DFT results

- Hg2Zn5S7 (I-4m2, No. 119): DFT (PBEsol) mean electron mass 0.13 m_e
- C28H12F4N4O2S2 (P-1, No. 2), external pressure of 2 GPa: r²SCAN+D4 (remark: doubtful) mean electron mass 1.42 m_e
- corundum-type indium oxide, -1.5% uniaxial strain parallel to [1-100]: hybrid DFT (HSE06) mean electron mass 0.21 m_e; vs measured: unstrained In2O3 (Ia-3): electron mass = 0.3 m_e (crystalline)
- Cs3BiAs6Se12 (P-3, No. 147): DFT (r2SCAN) mean electron mass 0.39 m_e
- C50H56F4N4O2 (P-1, No. 2): rMS-RPBEl mean electron mass 1.81 m_e
- Y4SiO8 (C2/m, No. 12), external pressure of 3 GPa: DFT (r2SCAN) mean electron mass 0.58 m_e
- AlGeTe3 (P-31m): DFT (r2SCAN) (remark: doubtful) mean electron mass 0.29 m_e
- C6H11NO2 (Pna21, No. 33), external pressure of 6 GPa: r²SCAN+D3(BJ) mean electron mass 1.85 m_e
- Cu2SiSe3 (P21/c, No. 14), +1.5% biaxial strain in (001), no Poisson relaxation: DFT (PBEsol) mean electron mass 0.11 m_e
- lead metatantalate (P4/mmm, No. 123): DFT (PBEsol) (remark: doubtful) mean electron mass 0.43 m_e
- cassiterite (tin dioxide), -2.25% biaxial strain in (100), no Poisson relaxation: DFT (r2SCAN) mean electron mass 0.24 m_e; vs measured: unstrained SnO2 (P42/mnm): electron mass = 0.3 m_e (density-of-states)
- distorted-rutile niobium dioxide (I41/a, No. 88): r²SCAN+D3(BJ) mean electron mass 4.98 m_e; vs measured: electron mass = 13 m_e
- AgCNSe (Pnnm): DFT (PBEsol) mean electron mass 0.45 m_e
- Be2SnSiP4 (I-4, No. 82): DFT (PBEsol) mean electron mass 0.32 m_e
- chalcopyrite silver gallium sulfide (I-42d, No. 122), +3.6% (100) biaxial strain: vdW-DF-C09 mean electron mass 0.13 m_e
- ScTlS2O8 (P-3m1, No. 164): BLYP (remark: doubtful) mean electron mass 1.12 m_e
- C16H30Si2 (P-1, No. 2), external pressure of 0.5 GPa: DFT (PBEsol) (remark: doubtful) mean electron mass 6.16 m_e
- γ-tellurium dioxide, +2.25% [010]/[100] shear strain: hybrid DFT (HSE06) mean electron mass 0.70 m_e
- Rb2TeAt6 (I4/m, No. 87): DFT (PBEsol) mean electron mass 0.43 m_e
- C24H28N2O4 (C2/c), at 3 GPa: vdW-DF-cx mean electron mass 1.34 m_e
- cubic potassium hexabromotellurate (Fm-3m, No. 225), -3% uniaxial strain parallel to [001]: DFT (r2SCAN) mean electron mass 0.39 m_e
- barium copper sulfur fluoride (P4/nmm, No. 129): DFT (PBEsol) mean electron mass 0.49 m_e
- H4Hg2N2BrCl (Pmm2, No. 25), -2.4% (001) biaxial strain: DFT (PBEsol) mean electron mass 0.56 m_e
- In2AlGa2P4As (Cm, No. 8), under uniaxial strain of +2.4% in the [100] direction, other dimensions fixed: DFT (r2SCAN) mean electron mass 0.11 m_e
- ZrSnPtS6 (P3m1, No. 156): r²SCAN+rVV10 mean electron mass 0.59 m_e
- Rb2InBiBr6 (Fm-3m, No. 225): MGGAC mean electron mass 0.20 m_e
- NaGaSe2 (Ibam): SCAN mean electron mass 0.34 m_e
- Bi6O8Te (R-3, No. 148): PBEsol+D3(BJ) mean electron mass 0.56 m_e
- ZnMgSe2 (Pmc21): OFR2 mean electron mass 0.16 m_e
- Cd3ZnSe4 (R3m): rVV10 mean electron mass 0.04 m_e
- CdInBr3 (Pnma, No. 62), cell parameters taken from MgInBr3: DFT-LDA mean electron mass 0.64 m_e
- BaIn2O4 (P21/m, No. 11), -0.8% (100) biaxial strain: DFT (r2SCAN) mean electron mass 0.34 m_e